Pb_Pt in tetragonal PtBaN [P42/mmc] (sublattice concentration 1/8) was studied in SCAN (remark: doubtful: it includes the strain energy of another functional's geometry), where its ΔE_sub equals 3.19 eV. Within hybrid DFT (HSE06), P substituting for N (site 3 of 3) in Ga2NAs [Pm] (1 in 6) (remark: doubtful: it includes the strain energy of another functional's geometry) is found to have a ΔE_sub of -1.09 eV. Within WC, Sn substituting for Ga in TiIrZnGa [F-43m] (1 in 8) (remark: doubtful: it includes the strain energy of another functional's geometry) is found to have a ΔE_sub of 1.03 eV. Within DFT (r2SCAN), Co_Pd in tetragonal PdMnNb2 [P4/mmm] (sublattice concentration 1/8) is found to have a ΔE_sub of 1.29 eV. Within DFT-PBEsol, Mn_Ti in L21 AlCu2Ti (sublattice concentration 1/8) is found to have a ΔE_sub of 1.21 eV. Within PET-OMat-S (machine-learned potential), Si substituting for Al (next to 3 Ir, 2 Ni and 3 Rh) in IrRhNiAl3 [P3m1] (1 in 18) is found to have a ΔE_sub of 0.78 eV. Ag_Cd (site 3 of 3) in monoclinic ZnHg4Cd3S8 [Pm] (sublattice concentration 1/6) was studied in DFT-PBEsol, where its ΔE_sub equals 1.81 eV. I_Se (site 1 of 3) in rhombohedral Zn5Be2S4Se3 [R3m] (sublattice concentration 1/9) was studied in r2SCAN+rVV10 (remark: doubtful: it includes the strain energy of another functional's geometry), where its ΔE_sub equals 2.79 eV. Cu_Ir (next to 8 Ir and 4 Ru) in tetragonal Ir3Ru [P4/mmm] (sublattice concentration 1/24) was studied in hybrid DFT (HSE06), where its ΔE_sub equals 0.86 eV. Within PET-OMat-S (machine-learned potential), Mn_Cu (next to 8 Al and 4 Cu) in tetragonal Al4Cu2Ag [I4mm] (sublattice concentration 1/10) is found to have a ΔE_sub of -0.08 eV. Within hybrid DFT (HSE06), Si_B (next to 1 As and 3 P) in rhombohedral B7P2As3Sb2 [R3m] (sublattice concentration 1/28) (remark: doubtful: it includes the strain energy of another functional's geometry) is found to have a ΔE_sub of 1.35 eV. Within vdW-DF3-opt2, Br_Se (next to 1 Cd, 2 Pb and 3 Sn) in monoclinic Sn2CdPbSe4 [P2/m] (sublattice concentration 1/16) (remark: doubtful: it includes the strain energy of another functional's geometry) is found to have a ΔE_sub of -0.15 eV.